Relaxed structures from a DFT study of hexafluorobutadiene adsorbed on bare Cu(100)

They can include metastable forms and reference structures, such as a clean host or a free molecule. Learned potentials proposed many of the starting structures, and made any amorphous part.

A slab (C4Cu64F6), relaxed in r2SCAN+rVV10 with the first 32 atoms held:
74
Lattice="10.07 0 0 0 10.07 0 0 0 26" pbc="T T F"
Cu 1.259 1.259 5
Cu 3.776 1.259 5
Cu 6.294 1.259 5
Cu 8.811 1.259 5
Cu 1.259 3.776 5
Cu 3.776 3.776 5
Cu 6.294 3.776 5
Cu 8.811 3.776 5
Cu 1.259 6.294 5
Cu 3.776 6.294 5
Cu 6.294 6.294 5
Cu 8.811 6.294 5
Cu 1.259 8.811 5
Cu 3.776 8.811 5
Cu 6.294 8.811 5
Cu 8.811 8.811 5
Cu 0 0 6.78
Cu 2.518 0 6.78
Cu 5.035 0 6.78
Cu 7.553 0 6.78
Cu 0 2.518 6.78
Cu 2.518 2.518 6.78
Cu 5.035 2.518 6.78
Cu 7.553 2.518 6.78
Cu 0 5.035 6.78
Cu 2.518 5.035 6.78
Cu 5.035 5.035 6.78
Cu 7.553 5.035 6.78
Cu 0 7.553 6.78
Cu 2.518 7.553 6.78
Cu 5.035 7.553 6.78
Cu 7.553 7.553 6.78
Cu 1.274 1.243 8.588
Cu 3.764 1.25 8.579
Cu 6.298 1.265 8.564
Cu 8.821 1.256 8.575
Cu 1.272 3.785 8.579
Cu 3.762 3.793 8.588
Cu 6.285 3.779 8.575
Cu 8.807 3.77 8.565
Cu 1.268 6.29 8.58
Cu 3.766 6.294 8.585
Cu 6.287 6.285 8.565
Cu 8.806 6.285 8.557
Cu 1.27 8.811 8.586
Cu 3.768 8.816 8.58
Cu 6.3 8.821 8.557
Cu 8.818 8.82 8.566
Cu 5.068 0.019 10.293
Cu 10.059 0.004 10.323
Cu 0.001 2.519 10.298
Cu 2.518 2.518 10.318
Cu 5.035 2.516 10.298
Cu 7.553 2.518 10.307
Cu 5.047 5.032 10.323
Cu 7.548 5.037 10.299
Cu 10.038 5.017 10.293
Cu 10.019 7.541 10.272
Cu 2.518 7.553 10.328
Cu 5.087 7.564 10.272
Cu 7.553 7.553 10.291
Cu 7.557 10.069 10.299
Cu 2.549 0.028 10.442
Cu 2.486 5.007 10.441
C 2.71 5.562 12.351
C 2.323 9.542 12.35
C 2.188 6.951 12.533
C 2.845 8.154 12.534
F 4.055 5.516 12.695
F 0.841 6.961 12.664
F 4.191 8.143 12.666
F 0.977 9.588 12.693
F 2.964 0.306 13.22
F 2.067 4.728 13.219

A slab (C4Cu64F6), relaxed in rev-vdW-DF2 with the first 32 atoms held:
74
Lattice="10.204 0 0 0 10.204 0 0 0 26.3458" pbc="T T F"
Cu 1.276 1.276 5.066
Cu 3.826 1.276 5.066
Cu 6.378 1.276 5.066
Cu 8.928 1.276 5.066
Cu 1.276 3.826 5.066
Cu 3.826 3.826 5.066
Cu 6.378 3.826 5.066
Cu 8.928 3.826 5.066
Cu 1.276 6.378 5.066
Cu 3.826 6.378 5.066
Cu 6.378 6.378 5.066
Cu 8.928 6.378 5.066
Cu 1.276 8.928 5.066
Cu 3.826 8.928 5.066
Cu 6.378 8.928 5.066
Cu 8.928 8.928 5.066
Cu 0 0 6.87
Cu 2.551 0 6.87
Cu 5.102 0 6.87
Cu 7.653 0 6.87
Cu 0 2.551 6.87
Cu 2.551 2.551 6.87
Cu 5.102 2.551 6.87
Cu 7.653 2.551 6.87
Cu 0 5.102 6.87
Cu 2.551 5.102 6.87
Cu 5.102 5.102 6.87
Cu 7.653 5.102 6.87
Cu 0 7.653 6.87
Cu 2.551 7.653 6.87
Cu 5.102 7.653 6.87
Cu 7.653 7.653 6.87
Cu 1.274 1.28 8.677
Cu 3.821 1.265 8.679
Cu 6.373 1.268 8.676
Cu 8.94 1.283 8.668
Cu 1.274 3.822 8.676
Cu 3.829 3.834 8.679
Cu 6.389 3.843 8.68
Cu 8.924 3.839 8.681
Cu 1.276 6.376 8.671
Cu 3.85 6.393 8.695
Cu 6.38 6.388 8.714
Cu 8.902 6.376 8.704
Cu 1.279 8.935 8.669
Cu 3.838 8.921 8.691
Cu 6.371 8.905 8.71
Cu 8.909 8.907 8.698
Cu 0.002 0 10.437
Cu 2.533 0.004 10.428
Cu 5.095 0.04 10.445
Cu 7.679 0.027 10.412
Cu 5.098 2.549 10.415
Cu 7.652 2.529 10.425
Cu 0 2.551 10.436
Cu 2.552 2.554 10.441
Cu 0.03 5.101 10.43
Cu 2.548 5.104 10.431
Cu 5.076 5.073 10.447
Cu 0.018 7.657 10.423
Cu 2.524 7.654 10.435
Cu 7.687 5.052 10.529
Cu 5.046 7.633 10.573
Cu 7.669 7.679 10.553
C 7.329 5.38 12.456
C 5.493 8.084 12.467
F 5.966 5.172 12.748
F 5.205 9.471 12.656
C 7.703 6.778 12.835
C 6.959 7.938 12.799
F 8.019 4.511 13.269
F 8.959 6.883 13.303
F 7.574 9.043 13.289
F 4.714 7.455 13.411

A slab (C4Cu64F6), relaxed in vdW-DF2 with the first 32 atoms held:
74
Lattice="10.6168 0 0 0 10.6168 0 0 0 27.4118" pbc="T T F"
Cu 1.327 1.327 5.271
Cu 3.981 1.327 5.271
Cu 6.636 1.327 5.271
Cu 9.289 1.327 5.271
Cu 1.327 3.981 5.271
Cu 3.981 3.981 5.271
Cu 6.636 3.981 5.271
Cu 9.289 3.981 5.271
Cu 1.327 6.636 5.271
Cu 3.981 6.636 5.271
Cu 6.636 6.636 5.271
Cu 9.289 6.636 5.271
Cu 1.327 9.289 5.271
Cu 3.981 9.289 5.271
Cu 6.636 9.289 5.271
Cu 9.289 9.289 5.271
Cu 0 0 7.148
Cu 2.655 0 7.148
Cu 5.308 0 7.148
Cu 7.963 0 7.148
Cu 0 2.655 7.148
Cu 2.655 2.655 7.148
Cu 5.308 2.655 7.148
Cu 7.963 2.655 7.148
Cu 0 5.308 7.148
Cu 2.655 5.308 7.148
Cu 5.308 5.308 7.148
Cu 7.963 5.308 7.148
Cu 0 7.963 7.148
Cu 2.655 7.963 7.148
Cu 5.308 7.963 7.148
Cu 7.963 7.963 7.148
Cu 1.325 1.33 9.029
Cu 3.97 1.308 9.024
Cu 6.634 1.324 9.022
Cu 9.303 1.347 9.019
Cu 1.315 3.973 9.02
Cu 3.979 3.983 9.02
Cu 1.33 6.637 9.015
Cu 9.268 6.607 9.044
Cu 1.342 9.298 9.022
Cu 6.609 9.27 9.047
Cu 9.299 9.295 9.013
Cu 6.653 4.008 9.053
Cu 9.269 4.005 9.057
Cu 6.628 6.628 9.078
Cu 4.011 6.657 9.054
Cu 4 9.27 9.058
Cu 2.64 0.005 10.847
Cu 7.985 0.022 10.822
Cu 5.297 2.63 10.821
Cu 7.964 2.624 10.846
Cu 2.628 5.305 10.837
Cu 5.225 5.251 10.847
Cu 0.017 7.968 10.833
Cu 8.02 8.016 10.793
Cu 0.003 0.004 10.855
Cu 5.306 0.042 10.856
Cu 0.001 2.657 10.856
Cu 2.651 2.655 10.853
Cu 0.038 5.312 10.852
Cu 2.624 7.96 10.85
Cu 8.034 5.28 11.047
Cu 5.28 7.932 11.041
C 7.474 5.51 13.004
F 6.045 5.255 13.106
C 5.574 8.202 13.054
F 5.243 9.577 13.313
C 7.741 6.867 13.566
C 6.982 7.996 13.561
F 8.066 4.546 13.829
F 4.655 7.47 13.824
F 9.032 6.987 14.012
F 7.613 9.144 13.98
